Calculated properties

* monoclinic K3RbNa2Ir2Br12 in #8: hybrid DFT (HSE06) (remark: doubtful: it includes the strain energy of another functional's geometry) E_mix (ref. Rb2NaIrBr6 and K2NaIrBr6, both P-3m1) 0.098 meV/atom
* KRb3Na2Ir2Br12 in Cm: DFT (PBEsol) E_mix (ref. Rb2NaIrBr6 and K2NaIrBr6, both P-3m1) 0.047 meV/atom